DFT results

We ran r²SCAN+rVV10//rev-vdW-DF2 on the elementary step CO_ads → C_ads + O_ads at the Al-terminated Al₃Ta(110) surface (remark: not checked against measurements) and found that its reaction energy E_rxn, non-interacting separate adsorbates is -0.87 eV.
We ran rev-vdW-DF2//r²SCAN+rVV10 on the reaction Hf(MeCp)2Me(OMe) → Hf(MeCp)2(OMe)* + Me* (Hf(MeCp)2Me(OMe) = methoxo(methyl)bis(methylcyclopentadienyl)hafnium) at a full inhibitor layer of trimethoxy(propyl)silane (bound by Si(nPr)(OMe)3 → SiC5H13O2* + CH2O* + ½ H2; 2.0 per nm²), less one molecule per cell, on pristine W(110) (1.48 nm² surface unit cell) (remark: not checked against measurements; other bonds change too; the reference layer relaxed to a lower form) and found that its reaction energy before product desorption, relative to the separated reactants is -1.16 eV.
We ran ωB97M-V//r²SCAN+rVV10 on the reaction O-H* + Hf(MeCp)2Me2 → O-Hf(MeCp)Me2* + MeCpH (Hf(MeCp)2Me2 = dimethylbis(methylcyclopentadienyl)hafnium) at a full inhibitor layer of bis(dimethylamino)dimethylsilane (bound by SiMe2(NMe2)2 + H* → SiC4H12N* + C2H7N; 1.7 per nm²) on amorphous HfO2 with 6.7 OH per nm² (1.19 nm² cell) (remark: not checked against measurements; a surface atom is drawn up, over an unknown barrier; one patch of a glass that a learned potential made) and found that its reaction energy before product desorption, relative to the separated reactants is 1.77 eV and its ΔE_r for non-interacting reactants going to non-interacting products is 1.40 eV.
When the reaction RuO4 → RuO3* + O* at a full inhibitor layer of CF3COOH (bound by CF3COOH → C2O2F3* + ½ H2; 6.3 per nm²) on pristine Ru(0001) (1.57 nm² surface unit cell) is calculated with r²SCAN+rVV10 (remark: not checked against measurements; the inhibitors move aside, over an unknown barrier), the reaction energy before product desorption, relative to the separated reactants is -3.08 eV.
We ran rev-vdW-DF2 on r²SCAN+rVV10 geometries on the reaction Si-C + HBr → Si-Br + H-C of one molecule with one Si-C bond in hydrogenated amorphous silicon carbonitride (a-SiCN:H, 39 at.% H, Si₃₆N₂₂C₂₈H₅₄ cell) (at one 1.87 Å bond picked for a low product, with the attacked Si bonded to 1 H, 1 N and 2 C, and the leaving C to 4 Si at angles of 104°, 108° and 129° to the bond) (remark: the same calculation in r2SCAN+rVV10 missed its lab check on reaction energies; the glass is a bond-switching model) and found that its energy of the product minus that of the free molecule plus the empty glass is -1.43 eV.
When the reaction Si-C + H2 → Si-H + H-C of one molecule with one Si-C bond in hydrogenated amorphous silicon-carbon alloy (a-SiC:H) with 42 at.% H (model composition Si₄₀C₄₄H₆₀) (at a representative 1.88 Å Si–C bond, with the attacked Si coordinated by 4 C, and the leaving C by 2 H and 2 Si at 107°, 108° and 111° to that bond) is calculated with r²SCAN+rVV10 (remark: this method missed its lab check on reaction energies; the glass is a bond-switching model), the energy of the product minus that of the free molecule plus the empty glass is 1.05 eV.
We ran RPBE//rev-vdW-DF2 on the surface reaction CH₂C(N)CH₂O_ads → CH₂C(CH₂)N_ads + O_ads on single-crystal Cu(111) (remark: not checked against measurements) and found that its reaction energy E_rxn, non-interacting separate adsorbates is 0.56 eV.
When the dissociation of adsorbed BH₃ into adsorbed BH₂ and H on (CH₃)₃CN-precovered Mo(110) (2.9 (CH₃)₃CN per nm²) (1.75 nm² surface supercell) is calculated with r²SCAN+rVV10//rev-vdW-DF2 (remark: not checked against measurements), the reaction energy E_rxn, non-interacting separate adsorbates is -0.35 eV.
When CHNH₂* → CNH₂* + H* on the Ni/Si-terminated NiSi(010) surface (lattice parameters b < a < c) is calculated with rev-vdW-DF2 (remark: not checked against measurements), the reaction energy E_rxn, non-interacting separate adsorbates is 0.29 eV.
We ran RPBE//rev-vdW-DF2 on SiH₂Cl₂_ads → SiHCl₂_ads + H_ads on silicon-terminated NbSi₂(101̄2) (remark: not checked against measurements) and found that its reaction energy E_rxn, non-interacting separate adsorbates is -0.42 eV.
When the reaction SiCl* → Cl* + Si* on Si-terminated TiSi(210) (axes b < c < a) is calculated with RPBE//rev-vdW-DF2 (remark: not checked against measurements), the reaction energy E_rxn, non-interacting separate adsorbates is -0.32 eV.
We ran r²SCAN+rVV10//rev-vdW-DF2 on the reaction Al(CH3CH(CH2)CH3)2(CH3)* → Al(CH3CH(CH2)CH3)2* + CH3* on Al-terminated Al3Ti(110) (remark: this method puts whole depositions too far uphill) and found that its reaction energy E_rxn, non-interacting separate adsorbates is -0.23 eV.
When the reaction Ru(EtCp)2 → C14H17Ru* + H* (by C-H scission; Ru(EtCp)2 = bis(ethylcyclopentadienyl)ruthenium) at a full inhibitor layer of bis(dimethylamino)dimethylsilane (bound by SiMe2(NMe2)2 → SiC6H17N2* + ½ H2; 0.7 per nm²) on pristine Co(0001) (1.47 nm² surface unit cell) is calculated with optB88-vdW//r²SCAN+rVV10 (remark: not checked against measurements; no path to this product was searched; the inhibitors move aside, over an unknown barrier), the reaction energy before product desorption, relative to the separated reactants is -1.96 eV.
When the reaction CH2OH* → HCHO* + H* on Si-terminated C54-TiSi2(111) is calculated with r²SCAN+rVV10//rev-vdW-DF2 (remark: not checked against measurements), the reaction energy E_rxn, non-interacting separate adsorbates is -0.64 eV.
We ran rev-vdW-DF2//r²SCAN+rVV10 on the reaction O-[C6H15Si]* + Ru(EtCp)2 → O-Ru(EtCp)* + [C6H15Si]EtCp (Ru(EtCp)2 = bis(ethylcyclopentadienyl)ruthenium) at a full inhibitor layer of butyl(dimethylamino)dimethylsilane (bound by SiMe2(nBu)(NMe2) + H* → SiC6H15* + C2H7N; 2.1 per nm²), less one molecule per cell, on amorphous SiO₂ surface with an OH density of 4.1 nm⁻² (1.45 nm² surface unit cell) (remark: not checked against measurements; one patch of a glass that a learned potential made; the slab has a lower form) and found that its reaction energy before product desorption, relative to the separated reactants is 2.33 eV and its ΔE_r for non-interacting reactants going to non-interacting products is 3.36 eV.
We ran optB88-vdW//rev-vdW-DF2 on the elementary step Rh(CH₂CHCH)* + * → Rh* + CH₂CHCH* on Rh(111) (remark: this method puts whole depositions too far uphill) and found that its reaction energy E_rxn, non-interacting separate adsorbates is 0.44 eV.